Computed values

When an O atom (bonded to 1 Ga and 2 Zn; 3.14 Å from the defect) at interstitial H (charge -1; as a hydroxyl; nearest metals Zn at 2.4 Å, Zn at 2.5 Å, Zn at 2.6 Å, In at 3.3 Å and Ga at 3.4 Å) in low-density amorphous InGaZnO₄ (5.53 g/cm³) is calculated with LAK on r²SCAN geometries (remark: such values missed their lab check; a learned potential made the glass; it may ionize in a larger cell; metals trap two of the electrons, and in HSE06 such forms are almost never as stable as charge +1; includes a lasting rearrangement of the glass; the sign means little, as η is near 1), the ¹⁷O quadrupole coupling C_Q (eQV_zz/h) is -4.51 MHz.